First-principles data

BaSr2Zr2PbO9 [P3m1]
functional: PBEsol
remark: doubtful: the cell and its end members may not have kept one structure
formation energy referenced to the P-3m1 phases of Ba3Zr2PbO9 and Sr3Zr2PbO9: -0.704 meV atom⁻¹